Q: What does r²SCAN+SOC give for SnAuCa₂ (P4/mmm, no. 123)?
A: The near-Fermi-level density of states (DOS, window half-width ≈ 0.2 eV) is 0.381 states/eV per atom.

Task: estimate the MS1 result for ZnCuMo (P4mm, no. 99) (lattice parameters set to MoIrZn values).
Answer: near-Fermi-level density of states (DOS, window half-width ≈ 0.2 eV) 0.429 states/eV per atom

Q: What does DFT (r2SCAN) give for Mo2Ru3Ni (P3m1) (+2.25% shear strain between [11-20] and [1-100])?
A: The near-Fermi-level density of states (DOS, window half-width ≈ 0.2 eV) is 1.013 states/eV per atom, the strain-induced change in total energy is 1.815 meV per atom and the shear stress component is 1.949 GPa.

Task: estimate the HSEsol result for hcp metallic silver (+1% isotropic strain within the (112̄0) plane).
Answer: near-Fermi-level density of states (DOS, window half-width ≈ 0.2 eV) 0.251 states/eV per atom, average vF 14.43 10⁵ m/s, strain-induced change in total energy 1.428 meV per atom and direction-averaged in-plane stress σip (positive for tension) 1.152 GPa

Task: estimate the DFT (r2SCAN) result for Nb₃Zr₃C₄ (C2, no. 5).
Answer: near-Fermi-level density of states (DOS, window half-width ≈ 0.2 eV) 0.607 states/eV per atom

Task: estimate the OFR2 result for ordered Zr₀.₅Ti₀.₅SeTe (P3m1, no. 156) (+0.5% uniaxial deformation along [112̄0]).
Answer: near-Fermi-level density of states (DOS, window half-width ≈ 0.2 eV) 0.307 states/eV per atom

Task: estimate the r²SCAN+rVV10 result for AuCaB (P6̄m2, no. 187) (lattice parameters set to CaIrB values).
Answer: near-Fermi-level density of states (DOS, window half-width ≈ 0.2 eV) 0.548 states/eV per atom

Q: What does DFT-LDA give for B2 CuPd (Pm3̄m, no. 221) (-1.5% equibiaxial strain in (111), other strain components zero)?
A: The near-Fermi-level density of states (DOS, window half-width ≈ 0.2 eV) is 0.950 states/eV per atom, the average vF is 3.205 10⁵ m/s, the strain-induced change in total energy is 9.083 meV per atom and the direction-averaged in-plane stress σip (positive for tension) is -7.858 GPa.

Task: estimate the BLYP result for B2 VRu (Pm-3m).
Answer: near-Fermi-level density of states (DOS, window half-width ≈ 0.2 eV) 1.930 states/eV per atom and average vF 2.672 10⁵ m/s

Task: estimate the DFT-LDA result for Ru₃TiC (Pm3̄m, no. 221) (lattice parameters set to ZrRu₃C values).
Answer: near-Fermi-level density of states (DOS, window half-width ≈ 0.2 eV) 0.307 states/eV per atom

Q: What does hybrid DFT (HSE06) give for MoWTaC₃ (R3, no. 146)?
A: The near-Fermi-level density of states (DOS, window half-width ≈ 0.2 eV) is 0.379 states/eV per atom.

Q: What does hybrid DFT (HSE06) give for GaTi₂N (R3̄m, no. 166)?
A: The near-Fermi-level density of states (DOS, window half-width ≈ 0.2 eV) is 0.294 states/eV per atom and the average vF is 4.350 10⁵ m/s.

Q: What does DFT-LDA give for Ti2PdNiZn2In2 (P-4m2) (on the lattice of Zr2PdNiZn2In2)?
A: The near-Fermi-level density of states (DOS, window half-width ≈ 0.2 eV) is 0.568 states/eV per atom.

Q: What does DFT-LDA give for ordered Ta₀.₅Nb₀.₅Pd (P4mm, no. 99) (lattice parameters set to TaVPd₂ values)?
A: The near-Fermi-level density of states (DOS, window half-width ≈ 0.2 eV) is 0.658 states/eV per atom and the average vF is 4.077 10⁵ m/s.

Q: What does LDA (VWN) give for AlPt₂Fe₂ (C2/m, no. 12)?
A: The near-Fermi-level density of states (DOS, window half-width ≈ 0.2 eV) is 0.809 states/eV per atom, the electron spin polarization in an energy window around EF is -45.16 % and the maximum local spin moment is 2.514 μ_B.

Q: What does hybrid DFT (HSE06) give for TaNbMo3 (R3m)?
A: The near-Fermi-level density of states (DOS, window half-width ≈ 0.2 eV) is 0.432 states/eV per atom.

Q: What does DFT (PBEsol) give for Mg2HfPt3 (P4/mmm)?
A: The near-Fermi-level density of states (DOS, window half-width ≈ 0.2 eV) is 0.370 states/eV per atom, the ħω_p (directional average) is 5.592 eV, the in-plane Drude plasma frequency is 6.448 eV, the Drude ħω_p (c-axis component) is 3.266 eV, the product of resistivity and electron mean free path, averaged over directions is 12.48 10⁻¹⁶ Ω m² and the bulk resistivity × MFP, basal plane is 9.413 10⁻¹⁶ Ω m².

Q: What does hybrid DFT (HSE06) give for In₄NAs₃ (Amm2, no. 38) (lattice parameters set to In₄NP₃ values)?
A: The near-Fermi-level density of states (DOS, window half-width ≈ 0.2 eV) is 0.073 states/eV per atom.

Task: estimate the DFT (r2SCAN) result for CuAu₅ (P3̄m1, no. 164).
Answer: near-Fermi-level density of states (DOS, window half-width ≈ 0.2 eV) 0.276 states/eV per atom, ħω_p (directional average) 8.639 eV, in-plane Drude plasma frequency 8.966 eV, Drude ħω_p (c-axis component) 7.944 eV, product of resistivity and electron mean free path, averaged over directions 8.747 10⁻¹⁶ Ω m² and bulk resistivity × MFP, basal plane 8.170 10⁻¹⁶ Ω m²

Q: What does r²SCAN+rVV10+SOC give for WVS₂Te₂ (P3m1, no. 156)?
A: The near-Fermi-level density of states (DOS, window half-width ≈ 0.2 eV) is 0.188 states/eV per atom, the maximum local spin moment is 1.069 μ_B and the maximum magnitude of the site-projected orbital moment is 0.015 μ_B.

Task: estimate the r²SCAN+SOC result for NbTi₂Ge₆ (C222, no. 21).
Answer: near-Fermi-level density of states (DOS, window half-width ≈ 0.2 eV) 0.329 states/eV per atom

Task: estimate the DFT-LDA result for HgCu₂GeSe₂Te₂ (Fmm2, no. 42) (+0.8% isotropic strain within the (010) plane).
Answer: near-Fermi-level density of states (DOS, window half-width ≈ 0.2 eV) 0.116 states/eV per atom, strain-induced change in total energy 1.101 meV per atom and direction-averaged in-plane stress σip (positive for tension) 0.852 GPa

Task: estimate the DFT (r2SCAN) result for IrRuMnNb (F4̄3m, no. 216).
Answer: near-Fermi-level density of states (DOS, window half-width ≈ 0.2 eV) 0.178 states/eV per atom, average vF 5.105 10⁵ m/s, electron spin polarization in an energy window around EF -2.98 % and maximum local spin moment 4.046 μ_B

Q: What does WC give for Co₂MoB₂ (I4/mmm, no. 139)?
A: The near-Fermi-level density of states (DOS, window half-width ≈ 0.2 eV) is 0.674 states/eV per atom.